Simulation summary

Crystal & Space group & Case & Theory & Remark & Result \\
\hline
rock-salt NdS & - & (001) plane strained biaxially by +1% & PBEsol & - & density of states within about 0.2 eV of the Fermi energy 7.284 states/eV per atom; mean Fermi velocity ⟨vF⟩ 0.372 10⁵ m/s; spin polarization around the Fermi energy 96.26 %; maximum atom-resolved spin moment 3.446 μB \\
tetragonal Mn6RuPdN2 & P4/mmm & - & PBEsol & doubtful & density of states within about 0.2 eV of the Fermi energy 0.762 states/eV per atom; spin polarization around the Fermi energy 12.06 %; maximum atom-resolved spin moment 3.268 μB \\